1. amorphous InGaZnO<sub>4</sub> (a-InGaZnO<sub>4</sub>), In atom (bonded to 6 O; 2.67 Å from the defect) at interstitial H (charge -1; as a hydroxyl; nearest metals Zn at 2.4 Å, Zn at 2.4 Å, Zn at 2.5 Å, In at 2.7 Å and Ga at 2.8 Å): LAK on r²SCAN geometries (remark: such values missed their lab check, which had only other elements; a learned potential made the glass; metals trap two of the electrons, and in HSE06 such forms are almost never as stable as charge +1; includes a lasting rearrangement of the glass) C_Q (e²qQ/h) of ¹¹⁵In -245 MHz